| Formula | System | Functional | Remark | Result |
|---|---|---|---|---|
| wurtzite AlN alloyed with Mg and Zr at 4.17% and 4.17% of the cation sites, respectively | zero external stress, random alloy modelled by one Al$_{44}$Mg$_2$Zr$_2$N$_{48}$ SQS, no domain walls | GGA-PBEsol | not checked against measurements | elastic tensor component C$_{11}$ 352 GPa; elastic tensor component C$_{12}$ 137 GPa; elastic tensor component C$_{13}$ 113 GPa; elastic tensor component C$_{33}$ 312 GPa; elastic tensor component C$_{44}$ 104 GPa |
| HfO$_2$:Er (Pca2₁, 6.25% cation-site substitution, 1.56% of O sites vacant for charge balance) | (001) layer strained biaxially by -2%, random alloy modelled by a single Hf$_{30}$Er$_2$O$_{63}$ SQS, no domain walls, long axis as 1 and polarization direction as 3, fluorite taken as the nonpolar reference | LDA | not checked against measurements | elastic tensor component C$_{11}$ 462 GPa; elastic tensor component C$_{22}$ 408 GPa; elastic tensor component C$_{33}$ 429 GPa; elastic tensor component C$_{23}$ 157 GPa; elastic tensor component C$_{13}$ 159 GPa; elastic tensor component C$_{12}$ 213 GPa |